| compound | space group | functional | V/N [Å³/atom] |
|---|---|---|---|
| monoclinic Bi2Cd2O7 | C2/m | DFT (r2SCAN) | 17 |